Computed values

## hydroxylated (101) face of α-cristobalite SiO2 with 4.9 OH nm⁻² present as single silanols, gain peak (mostly the O-H stretch of hydrogen-bonded OH bonded to Si) in the infrared difference spectrum (after less before, reacting groups only, field normal to the surface, 20 cm-1 line width) of the step O-SiMe3* + AlMe2(OiPr) → O-AlMe(OiPr)* + SiMe4 (earlier: SiMe3(NMe2) binds at O-H and loses NMe2 as HNMe2), 1.6 nm² cell
r2SCAN+rVV10 results
remark: such values missed their lab check in r2SCAN+rVV10; the product may have lower forms
band position (harmonic approximation): 2879 cm-1

## β-Si3N4(0001) with 6.0 NH2 and 6.0 NH per nm², band of the skeletal bend at CH bonded to two C and Ru (mixed with the antisymmetric Ru-C stretch of CH bonded to two C and Ru; the higher in wavenumber of 2 such; one mode per cell) at the reacting site after the step Ru(chd)(CO)3 → Ru(chd)(CO)2* + CO (chd = 1,3-cyclohexadiene), 1.5 nm² cell
r2SCAN+rVV10 results
remark: such values missed their lab check in r2SCAN+rVV10; the product may have lower forms
band position (harmonic approximation): 645 cm-1
harmonic freq. (deuterated, H → D): 582 cm-1

## bare Mo(110), band of the skeletal bend at CH bonded to two C and Ru (mixed with the bend of CH bonded to two C and Ru; skeletal bend at Ru bonded to five C and four Mo; the higher in wavenumber of 2 such; 2 modes per cell) at the reacting site after the step RuCp2 → Ru(C5H5)* + C5H5*, 1.1 nm² cell
rev-vdW-DF2 results
remark: such values missed their lab check in r2SCAN+rVV10; the product may have lower forms
ω_harm (intensity-weighted mean): 809 cm-1

## α-gallium(III) nitride, P-Be pair (PN–BeGa), charge +1, C1 symmetry, local vibrational mode: the 3rd highest of 8, mainly a stretch of P-Be, in a phonon gap
RPBE at r2SCAN's lattice results
remark: its lab check passed, but had no case like this
harmonic wavenumber ν̃: 515 cm-1

## hydroxylated α-Al2O3(0001) (15.3 bridging OH/nm²), band of the rock of SiH2 bonded to Cl and O (mixed with the antisymmetric Al-O stretch of O bonded to two Al and Si; one mode per cell) at the reacting site after the step O-H* + SiH2Cl2 → O-SiH2Cl* + HCl, 1.4 nm² cell
GGA-PBEsol results
remark: such values missed their lab check in r2SCAN+rVV10; the product may have lower forms
band position (harmonic approximation): 652 cm-1

## o-hafnia in Pca2_1, No. 29, Sr-C pair (SrHf–CO), charge +1, at a 3-fold site of O, C1 symmetry, local vibrational mode: the 2nd highest of 2, an asymmetric O-C-O stretch
HSE06 at r2SCAN's lattice results
remark: its lab check passed, but had no case like this
harmonic wavenumber ν̃: 1034 cm-1

## clean 2×1-reconstructed Si(001) surface, gain peak (mostly the symmetric Ge-H stretch of GeH2 bonded to two Ge) in the infrared difference spectrum (after less before, reacting groups only, field normal to the surface, 20 cm-1 line width) of the step Ge2H6(g) → Ge2H5* + H* (at the two atoms of one dimer (bare Ge and bare Ge)), 2.4 nm² cell
r2SCAN+rVV10 results
remark: the product may have lower forms
band position (harmonic approximation): 2099 cm-1

## clean Ru(0001), loss peak (mostly the symmetric C-H stretch of CH2 bonded to C and three Ru) in the infrared difference spectrum (after less before, reacting groups only, field normal to the surface, 20 cm-1 line width) of the step Et* → CH2=CH2* + H* (earlier: Et is adsorbed alone), 1.0 nm² cell
r2SCAN+rVV10 results
remark: such values missed their lab check in r2SCAN+rVV10; the product may have lower forms
band position (harmonic approximation): 2404 cm-1

## hydroxylated hexagonal La2O3(0001), with 10.0 OH per nm², band of the bend of OH bonded to two La (the highest in wavenumber of 3 such; one mode per cell) at the reacting site before the step O-H* + HfCl4 → O-HfCl3* + HCl, 1.2 nm² cell
r2SCAN+rVV10 results
remark: such values missed their lab check in r2SCAN+rVV10; one of several forms of this termination
band position (harmonic approximation): 747 cm-1
harmonic freq. (deuterated, H → D): 540 cm-1